AsBiS3 in #160 was studied in rVV10, where its mean electron effective mass equals 0.29 m_e.
Ni5RuSi6 in #25 was studied in r2SCAN, where its elastic Debye temperature equals 549.7 K.